{"compound": "Ca3SiO4(O2)", "space_group": "P21", "system": "no spin", "method": "r2SCAN+rVV10", "theoretical density [g/cm³]": 3.23, "cohesive energy per atom [eV per atom]": 5.82}
{"compound": "CuP15", "space_group": "P2_1/c, monoclinic", "method": "HSEsol", "mean atomic volume [A^3/atom]": 21.6}